First-principles data

Task: estimate the HSE06-D3//r²SCAN+rVV10 result for HfBr4 on α-cristobalite SiO2(101) with 2.4 trimethylsiloxy and 2.4 OH groups per nm² (intact molecule, surface coverage 0.61 nm^-2) (remark: not checked against measurements; distant slab atoms move, so it may depend on the cell's size; one of several forms of this termination).
Answer: E_ads (negative for stable adsorption) -1.08 eV

Task: estimate the a mean-field microkinetic model on optB88-vdW//rev-vdW-DF2 (worse than guessing on published processes) result for thermal AB-cycle ALD of NiSi2 (A = Ni(PF3)4, B = Si3H8) on Si-terminated NiSi2(111) (doses: 10 Pa for 2 s then 100 Pa for 10 s, with 5 s purges) (remark: this model missed its lab check; no growth of NiSi2; that may be false, as this functional puts deposition too far uphill; not yet steady).
Answer: net Ni deposition per ALD cycle at 100 °C 0.00 atoms/nm² and net Si deposition per ALD cycle at 100 °C 0.00 atoms/nm²

Task: estimate the RPBE result for MoSi2 (C11b), (103)[010] symmetric tilt GB, Cl on Si site (Γ = 1/0.99 atoms/nm²) (remark: not checked against measurements).
Answer: impurity segregation energy at the most favourable site with respect to a substitutional lattice site in bulk MoSi2 (negative = exothermic) -1.22 eV

Task: estimate the LAK on r²SCAN geometries result for an O atom (bonded to 3 In and 1 Zn at 2.10 to 2.27 Å) in a-InGaZnO4 model prepared by cooling at 270 K/ps (non-defective cell, melt-quench realization 1) (remark: such values missed their lab check; a learned potential made the glass).
Answer: NQCC C_Q for ¹⁷O -3.04 MHz

Q: What does r²SCAN ΔSCF give for an In atom (neighbours O at 2.01, 2.18, 2.25, 2.49 and 2.58 Å; H at 1.82 Å; nearest metal In at 3.04 Å; 1.82 Å from the defect) at an O vacancy holding two H (charge 0; as two H on metals; the missing O was bonded to 3 In; nearest metals In at 2.1 Å, In at 2.1 Å, In at 2.1 Å, Ga at 3.2 Å and Zn at 3.7 Å) in a-InGaZnO (In:Ga:Zn = 1:2:1) (remark: not checked against measurements; a learned potential made the glass)?
A: The In 3d XPS binding energy shift vs. the mean over In atoms in the defect-free film is 0.34 eV.

Task: estimate the PBE0-D3(BJ)//ωB97X-D3(BJ) result for BFBr → BBr + F (gas phase) (remark: not checked against measurements).
Answer: bond dissociation energy D_0 5.66 eV

Task: estimate the DFT (LDA) result for TiO2 (anatase, 16 f.u.) with Ca on 1 of the Ti sites and 2 H in interstitial positions (lowest-energy configuration found, relaxed to zero stress, space group C2, parent anatase axes with a ≤ b, single domain at 0 K and constant strain) (remark: the same calculation in r2SCAN+rVV10 missed its lab check).
Answer: average total (electronic + ionic) dielectric constant 37.2, εs along a 43.5, total (electronic + ionic) dielectric constant along b 43.5 and c-axis static dielectric constant 24.7

Q: What does PBE0-D3(BJ)//ωB97X-D3(BJ) give for gaseous MoF2 (name: molybdenum difluoride) (remark: not checked against measurements)?
A: The vertical ionization energy is 8.97 eV, the adiabatic ionization potential is 8.78 eV and the vertical electron affinity is 0.83 eV.

Task: estimate the harmonic transition-state theory on rev-vdW-DF2 result for the dissociation of adsorbed RhCl(PF3) to adsorbed RhCl and PF3 on the Rh(111) surface with CO preadsorbed at a coverage of 4.0 nm⁻² (surface cell area 1.01 nm²) (remark: this method missed its lab check on clean surfaces' barriers).
Answer: log10 of the forward rate constant in s⁻¹ at 200 °C 7.1, log10 of the forward rate constant in s⁻¹ at 300 °C 8.0, log10 of the forward rate constant in s⁻¹ at 400 °C 8.7 and 300 °C reverse rate constant per site at unit coverages, log10(k/s⁻¹) 7.3

Task: estimate the rev-vdW-DF2 result for CHNH* → CH* + NH* on Mo(321).
Answer: breaking C-N bond distance at the TS 1.85 angstrom, magnitude of the TS imaginary frequency with the slab atoms held fixed 439 cm-1, net Bader charge on the adsorbate in the activated complex -1.43 e and ZPE correction to the forward barrier -0.08 eV

Q: What does HISS give for Se_{Ge} in germanium (total spin moment of 0 μB in the +2 charge state and 1 μB in the +1 charge state) (remark: this method missed its lab check)?
A: The (2+/1+) level relative to the valence band maximum is 0.51 eV and the (2+/1+) level's depth below the conduction band minimum is 0.55 eV.
Measurements on Ge (Fd-3m) find a defect level above the valence band of 0.22 eV (single crystal, for Se, double donor, singly ionised Se+ level, Fermi level spectroscopy) and a defect level below the conduction band of 0.27 eV (single crystal, for Se, double donor, neutral Se0 level, Fermi level spectroscopy).

Task: estimate the HSE06 (relaxed in HSE06) result for interstitial O in non-crystalline In-Zn oxide of metal ratio In:Zn = 2:1 (peroxide configuration when the defect charge is 0, one O coordinated by Zn (2.08 Å) and two In (2.18, 2.44 Å), the other by two In (2.26, 2.27 Å), Fermi energy at the conduction band edge, relative to ½O2) (remark: a learned potential made the glass; not checked against measurements, and a related check on crystals missed; one site in one model; includes a lasting rearrangement of the glass).
Answer: energy required to form the defect in charge state -1 0.75 eV and energy required to form the defect in charge state -2 -0.47 eV

Task: estimate the hybrid DFT (HSE06) result for Sr_{Al} in aluminum nitride (ground-state configuration in each charge state) (remark: not checked against measurements).
Answer: (1+/0) level relative to the valence band maximum 0.71 eV, rate of change with pressure of ET − EV for the (+1/0) level -1 meV/GPa and pressure derivative of the (+1/0) level depth below the conduction-band minimum 45 meV/GPa

Task: estimate the r²SCAN+rVV10//rev-vdW-DF2 result for Ti(CH3CH(CH3)O)3N adsorbed on N/Ti-terminated TiN(100) (remark: the same calculation in rev-vdW-DF2 missed its lab check).
Answer: ΔEf (vs. Ti(s), CH4(g), H2O(g), NH3(g), H2(g)) 0.23 eV

Q: What does HSE06-D3(BJ)//r²SCAN+rVV10 give for the reaction O-H* + MoO2Br2 → O-MoO2Br* + HBr on a-HfO2 (6.7 OH/nm²) (1.19 nm² supercell) (remark: r2SCAN+rVV10 missed its lab check on barriers; one patch of a glass that a learned potential made)?
A: The transition-state energy relative to the adsorbed state is 0.79 eV and the energy of the transition state with respect to the separated reactants is -1.27 eV.

Q: What does DFT (r2SCAN) give for a Ga atom (bonded to 5 O at 1.87 to 2.11 Å) in a-InGaZnO (In:Ga:Zn = 3:1:2) (non-defective cell, melt-quench realization 1) (remark: such values missed their lab check; a learned potential made the glass)?
A: The ⁷¹Ga NMR quadrupolar coupling parameter C_Q is -14.8 MHz and the electric field gradient asymmetry parameter is 0.53.